DFT results

With DFT (PBEsol), we obtain for FePd6Cu in P4/mmm, No. 123 a VRH shear modulus G of 69.32 GPa, a Young's modulus (Voigt–Reuss–Hill average) of 186.2 GPa, an elastic stiffness constant C11 of 252.9 GPa, an elastic stiffness constant C12 of 166.6 GPa, an elastic stiffness constant C13 of 171.5 GPa and an elastic stiffness constant C33 of 251.0 GPa. Calculations on InAsO4 in P2_1/c, No. 14 with SevenNet-l3i5 (machine-learned potential) yield a VRH shear modulus G of 89.36 GPa, a Young's modulus (Voigt–Reuss–Hill average) of 226.8 GPa, a Poisson's ratio (Voigt–Reuss–Hill average) of 0.269, a polycrystalline longitudinal elastic wave velocity v_l of 6.737 km s⁻¹, a polycrystalline transverse sound velocity of 3.786 km s⁻¹ and a Debye temperature from elastic wave velocities of 559.5 K. With GFN1-xTB (tight binding), we obtain for Al5GaNP3As2 in Pm a VRH shear modulus G of 33.12 GPa, a Young's modulus (Voigt–Reuss–Hill average) of 85.69 GPa, a Poisson's ratio (Voigt–Reuss–Hill average) of 0.294, a hardness (Vickers, empirical estimate) of 5.000 GPa, a polycrystalline longitudinal elastic wave velocity v_l of 5.962 km s⁻¹ and a polycrystalline transverse sound velocity of 3.222 km s⁻¹. Calculations on Fe2Pt3Ni3 in Cm with EAM (force field) yield a VRH shear modulus G of 48.91 GPa, a Young's modulus (Voigt–Reuss–Hill average) of 134.2 GPa, a Poisson's ratio (Voigt–Reuss–Hill average) of 0.372, a polycrystalline longitudinal elastic wave velocity v_l of 4.052 km s⁻¹, a polycrystalline transverse sound velocity of 1.830 km s⁻¹ and a Debye temperature from elastic wave velocities of 265.4 K. With PET-OMat-S (machine-learned potential), we obtain for Sr2Fe4GeP3 in Amm2, No. 38 a VRH shear modulus G of 52.26 GPa, a Young's modulus (Voigt–Reuss–Hill average) of 126.4 GPa, a Poisson's ratio (Voigt–Reuss–Hill average) of 0.209, a polycrystalline longitudinal elastic wave velocity v_l of 5.054 km s⁻¹, a polycrystalline transverse sound velocity of 3.063 km s⁻¹ and a Debye temperature from elastic wave velocities of 393.4 K. Calculations on Ba4HgPb2 in R-3m, No. 166 (in the unit cell of Sr4HgPb2) with DFT (PBEsol) yield a VRH shear modulus G of 12.26 GPa, a Young's modulus (Voigt–Reuss–Hill average) of 33.17 GPa, an elastic stiffness constant C11 of 58.00 GPa, an elastic stiffness constant C12 of 34.81 GPa, an elastic stiffness constant C13 of 24.92 GPa and an elastic stiffness constant C33 of 53.20 GPa. Calculations on In6GaAs7 in R3, No. 146 with DFT (PBEsol) yield a VRH shear modulus G of 27.78 GPa, a Young's modulus (Voigt–Reuss–Hill average) of 71.72 GPa, an elastic stiffness constant C11 of 99.93 GPa, an elastic stiffness constant C12 of 38.88 GPa, an elastic stiffness constant C13 of 32.73 GPa and an elastic stiffness constant C33 of 106.5 GPa. Calculations on Ru7Ge3Si in P-6m2, No. 187 with MACE-MPA-0 (machine-learned potential) yield a VRH shear modulus G of 34.82 GPa, a Young's modulus (Voigt–Reuss–Hill average) of 99.49 GPa, an elastic stiffness constant C11 of 337.0 GPa, an elastic stiffness constant C12 of 284.4 GPa, an elastic stiffness constant C13 of 195.0 GPa and an elastic stiffness constant C33 of 219.1 GPa. Calculations on Ti3TaRu3Co in P4mm with MACE-MPA-0 (machine-learned potential) yield a VRH shear modulus G of 73.92 GPa, a Young's modulus (Voigt–Reuss–Hill average) of 198.6 GPa, an elastic stiffness constant C11 of 337.8 GPa, an elastic stiffness constant C12 of 131.5 GPa, an elastic stiffness constant C13 of 167.6 GPa and an elastic stiffness constant C33 of 295.1 GPa. Calculations on Fe7Ni9 in I4/mmm, No. 139 with SevenNet-0 (machine-learned potential) (remark: not the ground state; doubtful: it relaxed to a cell whose proportions differ from the given one's by over 8%) yield a VRH shear modulus G of 49.77 GPa, a Young's modulus (Voigt–Reuss–Hill average) of 133.8 GPa, an elastic stiffness constant C11 of 168.7 GPa, an elastic stiffness constant C12 of 129.7 GPa, an elastic stiffness constant C13 of 119.0 GPa and an elastic stiffness constant C33 of 215.7 GPa. Calculations on BaAg2PbSSe3 in Cm, No. 8 with MACE-MPA-0 (machine-learned potential) yield a VRH shear modulus G of 11.93 GPa, a Young's modulus (Voigt–Reuss–Hill average) of 32.28 GPa, a Poisson's ratio (Voigt–Reuss–Hill average) of 0.352, a polycrystalline longitudinal elastic wave velocity v_l of 2.937 km s⁻¹, a polycrystalline transverse sound velocity of 1.402 km s⁻¹ and a Debye temperature from elastic wave velocities of 154.0 K. With MACE-MPA-0 (machine-learned potential), we obtain for Hf6IrCo in I4/mmm a VRH shear modulus G of 42.37 GPa, a Young's modulus (Voigt–Reuss–Hill average) of 114.5 GPa, an elastic stiffness constant C11 of 179.7 GPa, an elastic stiffness constant C12 of 107.2 GPa, an elastic stiffness constant C13 of 108.7 GPa and an elastic stiffness constant C33 of 154.2 GPa. With SevenNet-0 (machine-learned potential), we obtain for Zr4HfSiN2 in P-6m2, No. 187 (in the unit cell of Ti4HfSiN2) a VRH shear modulus G of 29.04 GPa, a Young's modulus (Voigt–Reuss–Hill average) of 83.58 GPa, an elastic stiffness constant C11 of 259.1 GPa, an elastic stiffness constant C12 of 222.2 GPa, an elastic stiffness constant C13 of 209.4 GPa and an elastic stiffness constant C33 of 261.2 GPa. Calculations on Be4HgTe5 in I-4m2, No. 119 with GFN1-xTB (tight binding) yield a VRH shear modulus G of 46.36 GPa, a Young's modulus (Voigt–Reuss–Hill average) of 116.3 GPa, an elastic stiffness constant C11 of 151.2 GPa, an elastic stiffness constant C12 of 27.57 GPa, an elastic stiffness constant C13 of 56.80 GPa and an elastic stiffness constant C33 of 124.8 GPa. Calculations on BeHg5Te6 in P3m1, No. 156 with PET-OMat-S (machine-learned potential) yield a VRH shear modulus G of 13.32 GPa, a Young's modulus (Voigt–Reuss–Hill average) of 35.50 GPa, an elastic stiffness constant C11 of 51.20 GPa, an elastic stiffness constant C12 of 29.39 GPa, an elastic stiffness constant C13 of 21.99 GPa and an elastic stiffness constant C33 of 69.27 GPa. With SevenNet-0 (machine-learned potential), we obtain for BeCu2GeS4 in Aem2, No. 39 a VRH shear modulus G of 28.22 GPa, a Young's modulus (Voigt–Reuss–Hill average) of 74.97 GPa, a maximum zone-centre vibrational frequency of the computational cell of 528.5 cm^-1, an E − E(I-4 ordering) of 18.65 meV atom⁻¹, a Poisson's ratio (Voigt–Reuss–Hill average) of 0.329 and a polycrystalline longitudinal elastic wave velocity v_l of 5.271 km s⁻¹. With DFT (PBEsol), we obtain for Pb2ZnWO6 in Fm-3m, No. 225 a VRH shear modulus G of 50.10 GPa, a Young's modulus (Voigt–Reuss–Hill average) of 135.8 GPa, an elastic stiffness constant C11 of 214.3 GPa, an elastic stiffness constant C12 of 126.7 GPa and an elastic stiffness constant C44 of 54.78 GPa. With PET-OMat-S (machine-learned potential), we obtain for Ba2RuN2 in I4/mmm, No. 139 a VRH shear modulus G of 23.80 GPa, a Young's modulus (Voigt–Reuss–Hill average) of 62.13 GPa, an elastic stiffness constant C11 of 84.50 GPa, an elastic stiffness constant C12 of 37.12 GPa, an elastic stiffness constant C13 of 32.46 GPa and an elastic stiffness constant C33 of 106.9 GPa. With SevenNet-l3i5 (machine-learned potential), we obtain for Al6AsN5 in P31m, No. 157 a VRH shear modulus G of 79.22 GPa, a Young's modulus (Voigt–Reuss–Hill average) of 204.5 GPa, an elastic stiffness constant C11 of 272.8 GPa, an elastic stiffness constant C12 of 122.4 GPa, an elastic stiffness constant C13 of 93.13 GPa and an elastic stiffness constant C33 of 301.1 GPa. Calculations on Cr3RuAl4 in P4/mmm with PET-OMat-S (machine-learned potential) yield a VRH shear modulus G of 84.72 GPa, a Young's modulus (Voigt–Reuss–Hill average) of 207.4 GPa, an elastic stiffness constant C11 of 200.9 GPa, an elastic stiffness constant C12 of 92.39 GPa, an elastic stiffness constant C13 of 87.23 GPa and an elastic stiffness constant C33 of 193.9 GPa. Calculations on Cs4BiPO5 in Cm, No. 8 with DFT (PBEsol) yield a VRH shear modulus G of 8.99 GPa, a Young's modulus (Voigt–Reuss–Hill average) of 23.33 GPa, a median ħω of optical transitions of 6.689 eV, a Poisson's ratio (Voigt–Reuss–Hill average) of 0.298 and a polycrystalline longitudinal elastic wave velocity v_l of 2.478 km s⁻¹. With MACE-MPA-0 (machine-learned potential), we obtain for BaRhWO6 in P312, No. 149 a VRH shear modulus G of 29.26 GPa, a Young's modulus (Voigt–Reuss–Hill average) of 77.57 GPa, an elastic stiffness constant C11 of 137.2 GPa, an elastic stiffness constant C12 of 69.34 GPa, an elastic stiffness constant C13 of 43.63 GPa and an elastic stiffness constant C33 of 97.97 GPa. Calculations on Cu4P3Se4 in P-1, No. 2 with PET-OMAD-S (machine-learned potential) yield a VRH shear modulus G of 23.18 GPa, a Young's modulus (Voigt–Reuss–Hill average) of 58.85 GPa, a Poisson's ratio (Voigt–Reuss–Hill average) of 0.269, a polycrystalline longitudinal elastic wave velocity v_l of 3.761 km s⁻¹, a polycrystalline transverse sound velocity of 2.113 km s⁻¹ and a Debye temperature from elastic wave velocities of 261.1 K. With PET-OMat-S (machine-learned potential), we obtain for TaTi3Al8 in Cm, No. 8 a VRH shear modulus G of 74.45 GPa, a Young's modulus (Voigt–Reuss–Hill average) of 182.8 GPa, a Poisson's ratio (Voigt–Reuss–Hill average) of 0.228, a polycrystalline longitudinal elastic wave velocity v_l of 6.718 km s⁻¹, a polycrystalline transverse sound velocity of 3.988 km s⁻¹ and a Debye temperature from elastic wave velocities of 522.0 K. With EAM (force field), we obtain for ZrTi2W in P4/mmm, No. 123 a VRH shear modulus G of 57.66 GPa, a Young's modulus (Voigt–Reuss–Hill average) of 154.0 GPa, an elastic stiffness constant C11 of 195.0 GPa, an elastic stiffness constant C12 of 140.3 GPa, an elastic stiffness constant C13 of 138.1 GPa and an elastic stiffness constant C33 of 181.8 GPa. Calculations on YPtAlGe in Cmcm, No. 63 with SevenNet-l3i5 (machine-learned potential) (remark: doubtful: it relaxed to a cell whose proportions differ from the given one's by over 8%) yield a VRH shear modulus G of 25.98 GPa, a Young's modulus (Voigt–Reuss–Hill average) of 72.04 GPa, a Poisson's ratio (Voigt–Reuss–Hill average) of 0.387, a polycrystalline longitudinal elastic wave velocity v_l of 4.167 km s⁻¹, a polycrystalline transverse sound velocity of 1.792 km s⁻¹ and a Debye temperature from elastic wave velocities of 223.3 K. Calculations on SrPdCl6 in R-3, No. 148 with DFT (r2SCAN) yield a VRH shear modulus G of 10.06 GPa, a Young's modulus (Voigt–Reuss–Hill average) of 26.76 GPa, an elastic stiffness constant C11 of 39.89 GPa, an elastic stiffness constant C12 of 16.39 GPa and an elastic stiffness constant C13 of 19.64 GPa. Calculations on MgTi3Fe4 in R-3m, No. 166 with SevenNet-0 (machine-learned potential) yield a VRH shear modulus G of 33.87 GPa, a Young's modulus (Voigt–Reuss–Hill average) of 94.47 GPa, an elastic stiffness constant C11 of 170.4 GPa, an elastic stiffness constant C12 of 108.5 GPa, an elastic stiffness constant C13 of 153.5 GPa and an elastic stiffness constant C33 of 281.2 GPa. Calculations on Y3Co2Sn4 in P-6 with PET-OMat-S (machine-learned potential) yield a VRH shear modulus G of 43.38 GPa, a Young's modulus (Voigt–Reuss–Hill average) of 110.6 GPa, an elastic stiffness constant C11 of 135.2 GPa, an elastic stiffness constant C12 of 52.55 GPa, an elastic stiffness constant C13 of 59.53 GPa and an elastic stiffness constant C33 of 123.1 GPa. With MACE-MPA-0 (machine-learned potential), we obtain for Hf2V3Fe in R-3m, No. 166 a VRH shear modulus G of 56.99 GPa, a Young's modulus (Voigt–Reuss–Hill average) of 153.1 GPa, an elastic stiffness constant C11 of 220.4 GPa, an elastic stiffness constant C12 of 118.3 GPa, an elastic stiffness constant C13 of 134.4 GPa and an elastic stiffness constant C33 of 265.1 GPa. With SevenNet-0+D3(BJ) (machine-learned potential), we obtain for C6H14Cl4CoP2 in P21/c a VRH shear modulus G of 6.46 GPa, a Young's modulus (Voigt–Reuss–Hill average) of 17.04 GPa and a Poisson's ratio (Voigt–Reuss–Hill average) of 0.318. With GAM, we obtain for B6PBi3Sb2 in P3m1, No. 156 a VRH shear modulus G of 79.64 GPa, a Young's modulus (Voigt–Reuss–Hill average) of 183.7 GPa, an elastic stiffness constant C11 of 199.3 GPa, an elastic stiffness constant C12 of 39.37 GPa, an elastic stiffness constant C13 of 22.87 GPa and an elastic stiffness constant C33 of 225.7 GPa.